| Crystal | Space group | Case | Functional | Formation enthalpy [eV] |
|---|---|---|---|---|
| ZnSiAsP | I212121 | neutral Zn vacancy (V_Zn), Zn-rich limit | r2SCAN | 3.00 |
| RuNbO4 | I41md | neutral O vacancy, O-rich | r2SCAN | 4.31 |
| CaZn2As2 | P-3m1 | neutral Zn vacancy, Zn-rich | r2SCAN | 1.45 |
| ordered Ge0.75Si0.25 | P-4m2 | neutral Si vacancy (V_Si), Si-rich limit | r2SCAN | 3.02 |
| ZrNiHg | Cmcm | neutral Ni vacancy, Ni-rich | r2SCAN | 1.60 |
| monoclinic AlNbO4 | C2/m | neutral O vacancy, O-rich | r2SCAN | 6.01 |
| ordered Bi2Te1.5Se1.5 | R3m | neutral Te vacancy (V_Te), Te-rich limit | r2SCAN+rVV10 | 1.77 |
| 2H-LiTaS2 | P63/mmc | neutral S vacancy, S-rich | r2SCAN | 4.06 |
| barium zincate (BaZnO2) | P3121 | neutral O vacancy (V_O), O-rich limit | r2SCAN | 4.67 |
| Mg2Ag5Sn | Pbam | neutral Mg vacancy, Mg-rich | r2SCAN | 1.18 |
| RbYTe2 | P63/mmc | neutral Te vacancy (V_Te), Te-rich limit | r2SCAN+rVV10 | 4.48 |
| dysprosium manganite (DyMnO3) | P63cm | neutral O vacancy (V_O), O-rich limit | r2SCAN | 3.66 |
| ordered Cd0.25Zn0.75Te | P-4m2 | neutral Te vacancy (V_Te), Te-rich limit | r2SCAN+rVV10 | 2.64 |
| Cd2Sb2O7 | Imma | neutral O vacancy, O-rich | HSE06 | 3.13 |
| CuCd2GaSe4 | Pmn21 | neutral Cu vacancy (V_Cu), Cu-rich limit | r2SCAN | 0.50 |
| NdBN | Cmcm | neutral N vacancy (V_N), N-rich limit | r2SCAN | 3.10 |
| BaMnGaF7 | C2/c | neutral Ga vacancy (V_Ga), Ga-rich limit | r2SCAN | 5.42 |
| rucklidgeite (PbBi2Te4) | - | neutral Te vacancy (V_Te), Te-rich limit | r2SCAN+rVV10 | 1.99 |
| AlTaO4 | C2/m | neutral O vacancy, O-rich | r2SCAN | 6.44 |
| ZnIn2GeN4 | I-42m | neutral N vacancy (V_N), N-rich limit | r2SCAN | 1.11 |
| MnPt4Cu3 | I4/mmm | neutral Mn vacancy, Mn-rich | r2SCAN | 2.92 |
| ordered Cu2Se2.5S0.5 | Pmmn | neutral Cu vacancy (V_Cu), Cu-rich limit | r2SCAN | 0.87 |
| scheelite gadolinium vanadate | - | neutral O vacancy (Vac_O), O-rich limit | r2SCAN+U | 4.60 |
| barium orthotitanate (Ba2TiO4) | I4/mmm | neutral O vacancy (V_O), O-rich limit | r2SCAN | 4.90 |
| NaLi2MnO4 | Pmn21 | neutral Mn vacancy (V_Mn), Mn-rich limit | r2SCAN+U | 8.78 |
| wurtz-kesterite Ag2ZnSiS4 | - | neutral S vacancy (V_S), S-rich limit | r2SCAN | 2.52 |
| Cu2GaAlO4 | P-3m1 | neutral O vacancy (V_O), O-rich limit | r2SCAN | 5.02 |
| ScHf3N2 | P63/mmc | neutral N vacancy (V_N), N-rich limit | r2SCAN | 3.74 |
| Al2VO5 | C2/c | neutral Al vacancy, Al-rich | r2SCAN | 7.25 |
| La3Au4Al4 | Immm | neutral Al vacancy (V_Al), Al-rich limit | r2SCAN | 1.17 |
| Mg5Au4Ge | P4/mmm | neutral Mg vacancy (V_Mg), Mg-rich limit | r2SCAN | 1.02 |
| MgPt3 | Pm-3m | neutral Pt vacancy, Pt-rich | r2SCAN | 1.65 |